With CCSD(T)//PBE0-D3(BJ), we obtain for the gas-phase reaction InH2I → InHI + H (remark: not checked against measurements) a bond dissociation enthalpy, ΔH_298 of 285.8 kJ mol⁻¹. With LC-ωPBE-D3(BJ)/SMD//B3LYP-D4 with no outer waters, we obtain for the aqueous half-reaction [MoOCl2(H2O)3] + H⁺ + e⁻ ⇌ [MoCl2(OH)(H2O)3] (remark: the same calculation in ωB97M-V/SMD missed its lab check; the method's mean absolute error on like measurements is 0.44 V) a standard potential E° vs. SHE of 0.28 V. Calculations on NH* + * → H* + N* on Cu(111), with * a surface site with rev-vdW-DF2 yield a N–H distance in the transition state, breaking bond of 1.69 Å, an abs(ν<sub>imag</sub>) at the TS, rigid slab of 1009 cm⁻¹, a net Bader charge of the adsorbate at the transition state of -0.88 e and a ZPE correction to E<sub>a</sub>,fwd of -0.18 eV. With PBE0-D3(BJ)//ωB97X-D3(BJ), we obtain for the complex of SiHCl<sub>2</sub>CH<sub>3</sub> with AlH(CH<sub>3</sub>)<sub>2</sub> formed when SiH<sub>2</sub>Cl<sub>2</sub> and Al(CH<sub>3</sub>)<sub>3</sub> exchange ligands in the gas phase (multiplicity: singlet) (remark: not checked against measurements) a H<sub>rel</sub> (298 K, separated reactants as zero) of -51.2 kJ mol⁻¹. With a mean-field microkinetic model on r2SCAN+rVV10//rev-vdW-DF2 (worse than guessing on published processes), we obtain for thermal atomic layer deposition of Mo on the (110) face of molybdenum from allyldicarbonyl(cyclopentadienyl)molybdenum(II) and then (CH3)2NNH2 (doses: 10 Pa for 2 s then 100 Pa for 10 s, with 5 s purges) (remark: this model missed its lab check; the precursor already loosens a ligand as it lands; the model has no sink for the precursor's carbon, so any that stays limits growth; no growth of Mo, with solid C favoured; that may be false, as this functional puts deposition too far uphill) a net Mo atom uptake per ALD cycle at 100 °C of 0.00 atoms/nm², a net Mo atom uptake per ALD cycle at 200 °C of 0.00 atoms/nm², a net Mo atom uptake per ALD cycle at 300 °C of 0.00 atoms/nm² and a net Mo atom uptake per ALD cycle at 400 °C of 0.00 atoms/nm². Calculations on Zn at the Ge site of monolayer GeSe in its puckered, phosphorene-type phase (free-standing) with hybrid DFT (HSE06) (remark: an unsure charge correction; such values missed their lab check) yield a transition level ε(2+/0) measured from the VBM of -0.52 eV, a transition level ε(2+/0) measured down from the CBM of 2.43 eV and an ε(+2/0) − E<sub>vac</sub> of -5.63 eV. With PBE0-D3(BJ), we obtain for the gas-phase reaction MoF5(NCO) → MoF5 + NCO a Mo-N bond distance to the departing ligand in the reactant complex of 1.910 Å, a Σ(Wiberg-Mayer bond orders) to the leaving ligand of 0.94, a relaxed stretching force constant of the bond being broken of 389 N/m, a total Bader charge of the departing ligand in the reactant complex of -0.39 e and a vertical bond dissociation energy, electronic energy only of 352 kJ mol⁻¹. Calculations on the reaction Ru(EtCp)2 → C14H17Ru* + H* (dissociative adsorption) on bare Ir(111) (1.02 nm² cell) with rev-vdW-DF2//r2SCAN+rVV10 (remark: not checked against measurements) yield a reaction energy for the lowest-energy site found, from separated reactants to product of -0.83 eV. With ωB97M-V//ωB97X-D3(BJ), we obtain for the gas-phase oxidative addition Ru(chd)(CO)2 + SiH2Cl2 → Ru(SiH2Cl)(chd)Cl(CO)2 (chd: 1,3-cyclohexadiene) (remark: this method missed its lab check on activation energies; part of the path wasn't followed, so the barrier may be higher) a Δ‡H at 298 K (singlet PES, referenced to separated reactants) of -19.3 kJ mol⁻¹. Calculations on the nitrogen–nitrogen complex (N<sub>i</sub>–N<sub>i</sub>) in monoclinic hafnia (space group P2<sub>1</sub>/c) (charge +2, on the O site with 3 Hf at 2.04 to 2.14 Å, atom: N with 1 N at 1.22 Å, 1 O at 1.36 Å and 3 Hf at 2.30 to 2.95 Å, part of the defect) with HSE06 ΔSCF on r2SCAN geometries (remark: such values missed their lab check) yield a N 1s core-level shift with respect to N_O in the -1 charge state of 7.95 eV. With HSE06 band edges on the r2SCAN+rVV10 line-up, we obtain for a ferroelectric Pca2_1 HfO<sub>2</sub>(001) film sandwiched between Pd(111) electrodes under short-circuit conditions (thickness 8 cation planes, fcc-Pd strained in plane to the ferroelectric, atomically sharp interfaces, monodomain, polarization with respect to the cubic fluorite phase) (remark: this method missed its lab check; the electrode is strained by up to 5.3%; an electrode reconstructed) a Φ<sub>n</sub> (P pointing away from the interface) of 3.23 eV, an n-type SBH (polarization into the interface) of 3.65 eV, a hole barrier height for polarization directed away from the interface of 2.95 eV and a hole SBH at the interface on the head side of the polarization vector of 2.53 eV. Calculations on the gas-phase dissociative electron attachment e⁻ + MeNH2 → CH2NH2 + H⁻ (parent molecule: methylamine) with ωB97M-V//ωB97X-D3(BJ) (remark: not checked against measurements) yield a thermodynamic threshold (T = 0 K) of 3.13 eV. Calculations on solid Cu(C8H14NO)2 (C8H14NO has SMILES CC([O-])=CC(C)=NC(C)C) (C2/c molecular crystal with 2 formula units in the primitive unit cell) with r2SCAN-D4//rev-vdW-DF2 (remark: the same calculation in rev-vdW-DF2 missed its lab check on differences between like compounds) yield a ΔE<sub>sub</sub> (static, no vibrations) of 115.2 kJ mol⁻¹, a Δ<sub>sub</sub>H at 298 K of 111.3 kJ mol⁻¹ and a van der Waals (D4) contribution to the static-lattice sublimation energy of 75.9 kJ mol⁻¹. Calculations on the gas-phase dissociation SbH2(NHMe) → SbH2 + NHMe with r2SCAN-D4//ωB97X-D3(BJ) (remark: not checked against measurements) yield a bond dissociation energy at 0 K of 2.08 eV. With ωB97M-V/SMD//B3LYP-D4 with no outer waters, we obtain for Cr(C<sub>2</sub>H<sub>3</sub>N<sub>3</sub>)(H<sub>2</sub>O)<sub>5</sub>³⁺ (aq) (octahedral, quartet, ligand bound by 1 ring N, protonated at ring N; ligand, in any protonation state: 1,2,4-triazole) a highest occupied orbital eigenvalue ε<sub>H</sub> of -10.960 eV, an energy of the lowest unoccupied molecular orbital (which may be diffuse) of -0.473 eV, a solvation energy ΔE<sub>solv</sub> in implicit solvent of -1868.9 kJ mol⁻¹ and a dipole moment in the center-of-mass frame of 15.77 D. With rev-vdW-DF2, we obtain for Ta(NH<sub>2</sub>)I<sub>3</sub>_ads → Ta(HI)(NH)I<sub>2</sub>_ads on TaN(10-11) (ε phase, N surface termination) (remark: this method puts whole depositions too far uphill) a reaction energy relative to isolated adsorbed species, without coadsorbate interactions of 1.47 eV.